Simulation summary

Within GGA-PBE, rhombohedral ordered AlP0.75As0.25 [R3m] is found to have an electron effective mass m* of 0.33 m_e.

Within r²SCAN, orthorhombic Mg2HgZnO4(010) [Amm2] (15.9 Å thick) is found to have a mean nearest-neighbour distance of 1.972 Å, an extent of the slab's atomic coordinates along the surface normal of 14.75 Å and a separation of the closest pair of atoms of 1.876 Å.

A neutral O vacancy in alpha-TeO2 [P41212] (24-atom cell, Te-rich) was studied in SevenNet-l3i5 (machine-learned potential), where its defect formation enthalpy ΔHf equals 0.97 eV.

Within PBE0, tetragonal ordered In0.8Al0.2As [I-4] is found to have a calculated energy band gap of 1.20 eV.

Within GGA-PBEsol, a slab model of the (110) surface of Ta (~9 Å thick, outermost Ta replaced by Mo) is found to have a work function φ of 4.47 eV.

Within SevenNet-l3i5 (machine-learned potential), cubic Ag3HgLi12 [Pm-3m] is found to have a bulk modulus of 20 GPa.

Within PBEsol+D3(BJ), P substituting for C in zinc-blende GeC (6.25% P doping) (remark: doubtful) is found to have a total spin moment per cell of 0.032 μB and a largest on-site spin moment of 0.001 μB.

Within PBEsol+D3(BJ), hexagonal Au2AgSn(11-20) [P-6m2] (4.2 Å thick) is found to have a work function φ of 4.26 eV.

A slab model of the (0001) surface of La (~9 Å thick, outermost La replaced by Sc) was studied in LDA (VWN), where its calculated energy band gap equals 0.00 eV.

Within GGA-PBE, trigonal HfNbN2(11-20) [P-3m1] (4.5 Å thick) (remark: doubtful: it includes the strain energy of another functional's geometry) is found to have a surface energy per unit area of 2.56 J/m2.

Within GGA-PBE, monoclinic IrCoGeSi(001) [P21] (14.3 Å thick) is found to have a mean nearest-neighbour distance of 2.350 Å, an extent of the slab's atomic coordinates along the surface normal of 13.69 Å and a separation of the closest pair of atoms of 2.245 Å.

Within r²SCAN+D3(BJ)-ATM, Cl substituting for S (site 2 of 7) in monoclinic ordered MoS1.75Se0.25 [Cm] (14.3% Cl doping) is found to have a calculated max. energy gap near EF of 0.534 eV and a calculated HOMO-LUMO energy gap ΔEHL of 0.000 eV.

The (001) surface of CoAs [Pnma] (5.9 Å film) was studied in GGA-PBE, where its mean nearest-neighbour distance equals 2.325 Å, its extent of the slab's atomic coordinates along the surface normal equals 4.733 Å and its separation of the closest pair of atoms equals 2.289 Å.

orthorhombic ordered Al0.5Ga0.5H3 [Imma] was studied in GGA-PBE, where its direction-averaged hole mass mh (harmonic mean) equals 0.545 m_e, its G_Hill equals 29.95 GPa, its polycrystalline Young's modulus (Hill) equals 68.72 GPa, its frequency of the highest optical mode at Γ in the computed cell equals 1822 1/cm and its mixing enthalpy with respect to Fd-3m AlH3 and Fd-3m GaH3 equals 12.47 meV/atom.

Within SevenNet-l3i5+D3(BJ) (machine-learned potential), a nanosheet of orthorhombic GaTeCl [Pnnm] (1L nanosheet) is found to have a cleavage energy Ecl of 0.23 J/m2.

Within r²SCAN+D3(BJ), monoclinic ReGe2(100) [C2/m] (12.0 Å thick) is found to have a work function φ of 4.72 eV.

monoclinic Ag3In2BiO6 [C2/m] was studied in HSE (remark: doubtful: it includes the strain energy of another functional's geometry), where its mixing enthalpy with respect to R-3m AgInO2 and R-3m AgBiO2 equals -3.309 meV/atom.

A nanosheet of monoclinic Hf2ZrS2Se4 [Cm] (1L nanosheet) was studied in LDA, where its conduction band minimum below the vacuum level equals 5.31 eV.

Cu substituting for Ni (next to 4 Co, 4 Ni and 4 Pt) in tetragonal Co3Pt2Ni3 [P-4m2] (16.7% Cu doping, +0.8% biaxial strain in the (001) plane) was studied in GGA-PBE, where its DOS within ~0.4 eV of EF equals 1.155 states/eV per atom, its spin polarization near EF equals -55.64 %, its total spin moment per cell equals 15.05 μB and its largest on-site spin moment equals 1.759 μB.

monoclinic BiGaO3(001) [C2/m] (20.7 Å thick) was studied in GGA-PBEsol, where its conduction band minimum below the vacuum level equals 3.32 eV.

Within GGA-PBE, monoclinic CoAgCu(010) [P21/m] (4.0 Å thick) is found to have a DOS within ~0.2 eV of EF of 0.873 states/eV per atom, a spin polarization near EF of -59.96 % and a largest on-site spin moment of 1.909 μB.

Within PBE+D3(BJ), Br substituting for Se in monoclinic Mg4SSeTe2 [Pm] (1 out of 4) (remark: doubtful) is found to have a total spin moment per cell of 0.051 μB and a largest on-site spin moment of 0.020 μB.

NiAl3 [Pnma] was studied in PET-OMat-S (machine-learned potential), where its ΔEf equals -0.40 eV per atom. In the lab, it shows a formation enthalpy of -150.6 kJ/mol (orthorhombic, 298 K).

Within GGA-PBE, tetragonal Au [I4/mmm] is found to have a DOS within ~0.2 eV of EF of 0.276 states/eV per atom and a mean Fermi velocity ⟨vF⟩ of 14.13 10⁵ m/s.

Within GFN1-xTB (tight binding), monoclinic Ga3Al3AsP5 [Cm] is found to have a bulk modulus of 63 GPa.

Within PBE+D3, a neutral vacancy on the Ge sublattice in rhombohedral ordered Ge1.5Si1.5N4 [R3] (28-atom simulation cell, with respect to the elemental phases) (remark: doubtful: it includes the strain energy of another functional's geometry) is found to have a defect formation enthalpy ΔHf of 7.30 eV.

Na substituting for Sr in SrAg2AlSb [I4mm] (1 in 5) was studied in LDA, where its ΔE_sub equals 1.88 eV.

A sheet of LaYGeI2 [R3m] (1 layer) was studied in GGA-PBEsol (remark: doubtful), where its conduction band minimum below the vacuum level equals 4.77 eV.

Within GGA-PBE, a slab model of the (10-10) surface of ZnS (~10 Å thick, outermost S replaced by Te) is found to have an ionization potential of 4.43 eV.

CaC2-type LuC2(100) [I4/mmm] (5.3 Å thick) was studied in SevenNet-0 (machine-learned potential), where its surface energy per unit area equals 1.02 J/m2.

Within GGA-PBEsol, rhombohedral NbV2MoO6 [R3] (remark: doubtful: the cell and its end members may not have kept one structure) is found to have a mixing enthalpy with respect to R3 V3MoO6 and R3 Nb3MoO6 of 13.15 meV/atom.

Within revPBE+D3(BJ), monoclinic In2AlP2As [Cm] is found to have a ΔEf of -0.26 eV per atom.